DFT results

Q: What does PET-OMAD-S (machine-learned potential) give for ordered Hg0.4Zn0.6S0.8Se0.2 in R3m, No. 160?
A: The E_f is -0.52 eV per atom.

Task: estimate the DFT (PBEsol) result for ZrTi3O8 in P1.
Answer: E_f -3.23 eV per atom

Q: What does DFT (PBE) give for Cu4S3Se in P3m1?
A: The E_f is -0.16 eV per atom.

Task: estimate the PBE+U result for Ca2MnO3F in P4/nmm, No. 129.
Answer: E_f -3.01 eV per atom

Task: estimate the PBE+D3(BJ) result for MgZnO2 in C2/m (remark: doubtful: it includes the strain energy of another functional's geometry).
Answer: E_f -2.08 eV per atom

Experiment gives NaNbO3 (rhombic, Pbcm) a formation enthalpy of -1325 kJ/mol (298 K).
Task: estimate the WC result for sodium niobium oxide in R3c, No. 161 (remark: doubtful: it includes the strain energy of another functional's geometry).
Answer: E_f -2.58 eV per atom

Q: What does DFT (LDA) give for PtNi3GeSi3 in Pm (remark: doubtful: it includes the strain energy of another functional's geometry)?
A: The E_f is -0.56 eV per atom.

Q: What does DFT (LDA) give for Li5GeP3 in C2/c (remark: doubtful: it includes the strain energy of another functional's geometry)?
A: The E_f is -0.53 eV per atom.

Task: estimate the vdW-DF-cx result for ordered W0.25Mo0.75Se0.5Te1.5 in Cm, No. 8 (remark: doubtful: it includes the strain energy of another functional's geometry).
Answer: E_f -0.25 eV per atom

Q: What does DFT (PBEsol) give for MoV3O8 in C2/m, No. 12?
A: The E_f is -2.33 eV per atom.

When K2SnCl6 (Fm-3m) is measured, the formation enthalpy is -1518 kJ/mol (single crystal, 298 K).
Q: What does DFT (LDA) give for potassium hexachlorostannate(IV) in Fm-3m, No. 225?
A: The E_f is -1.67 eV per atom.

Q: What does AM05 give for SrSiSb in R3, No. 146 (remark: doubtful: it includes the strain energy of another functional's geometry)?
A: The E_f is -0.34 eV per atom.

Q: What does DFT (PBE) give for SrSc2TiO6 in R32?
A: The E_f is -3.09 eV per atom.

Task: estimate the vdW-DF-cx result for Pb2CoSe2Te in P3m1, No. 156.
Answer: E_f -0.21 eV per atom

Q: What does DFT (PBE) give for Hf4Co7Ge6 in Im-3m?
A: The E_f is -0.59 eV per atom.

Q: What does DFT (LDA) give for InB7N4P4 in Pmm2, No. 25 (remark: doubtful: it includes the strain energy of another functional's geometry)?
A: The E_f is -0.40 eV per atom.